Computed values

Compound  Case  Theory  Remark  Highest spin magnetic moment among all atomic sites [μB]
monoclinic aluminum niobate  point defect Ir(Nb), doped with 25% iridium  DFT (r2SCAN)  doubtful: differences from other cells or methods may come from unequal k-meshes, smearings or other settings  0.816